Computed values

When a surface Ga atom (bonded to 4 O; 4.7 Å below the adsorbate-free surface's top heavy atom) beside intact adsorbed TaCl5 on a-InGaZnO₄ (6.9 OH/nm²) (adsorbed at a surface density of 0.86 × 10¹⁴ per cm²) is calculated with PBEsol ΔSCF on r2SCAN+rVV10 geometries (remark: its lab check passed, but had no case like this; one small patch, and a learned potential made the glass; the surface is metastable, as it has a lower form; at best metastable, as a reacted form is lower; a bond of the surface opens), the gallium 2p3/2 core-electron binding energy shift (ΔCEBE) from the same level in the substrate is -0.13 eV.